{"formula": "hexagonal tungsten mononitride", "sg": "P-6m2", "case": "+1.5% uniaxial strain along [11-20]", "xc": "r2SCAN", "minimum optical phonon frequency ω_min at the Γ point (imaginary modes negative) [cm^-1]": 468.4}
{"formula": "Lu2GaAlO6 (lutetium gallium aluminum oxide)", "sg": "R3", "xc": "PBE+D3", "remark": "without LO-TO splitting", "highest optical phonon frequency at Γ [cm^-1]": 684}